Calculated properties

According to r²SCAN on r²SCAN+rVV10 geometries, a surface Zn atom (bonded to 4 O; 1.3 Å below the adsorbate-free surface's top heavy atom) beside intact adsorbed H2S on ZnO(0001) (wurtzite, hydroxylated, 5.6 bridging OH/nm²) (adsorbate coverage of 0.92 per nm²) (remark: the slab has an unscreened polarization field; at best metastable, as a reacted form is lower; a bond of the surface opens) has a ground-state Bader charge of Zn of 1.29 e and a final-state partial charge on Zn from Bader analysis, including the charge of the core hole of 1.85 e.